DFT results

DFT-r2SCAN run on cubic Co6Y12Ge (Im-3), dilute Ni dopant finished: heat of solution of Ni on Co's site = -0.81 eV, heat of solution of Ni on Co's site at saturation = 0.01 eV, change of volume by one atom of Ni on Co's site = -0.1 Å³